Calculated properties

r2SCAN-D4//ωB97X-D3(BJ) predicts that the gas-phase dissociative ionization e⁻ + CuCp(py) → CuCp⁺ + pyridine + 2 e⁻ (py: pyridine) (remark: not checked against measurements) has a thermodynamic threshold energy at 0 K of 9.31 eV.

r2SCAN-D4//ωB97X-D3(BJ) predicts that the gas-phase electron-impact dissociative ionization CH₂(SiH₃)₂ + e⁻ → SiH₃CH₂SiH₂⁺ (rearranged) + H + 2e⁻ (parent molecule: 1,3-disilapropane) (remark: not checked against measurements) has a thermodynamic threshold energy at 0 K of 10.41 eV.